Crystal  System  Theory  Remark  ³⁵Cl isotropic HFCC [MHz]  Axial part b of the chlorine-35 hyperfine interaction (where A∥ = a + 2b) [MHz]
monoclinic ZrO2  Cl(O)-Y(Zr) pair, charge -1, spin 1/2, on the O site with 3 Zr at a mean 2.09 Å, about C1 symmetry, nucleus: Cl with 2 Zr at 2.44 to 2.46 Å, 3 O at 2.62 to 2.75 Å and 1 Y at 2.67 Å, part of the defect, 2.46 Å from the atom with the most spin  DD-PBE0 on HSE06 geometries  the isotropic part lacks core polarization  -2.44  -0.37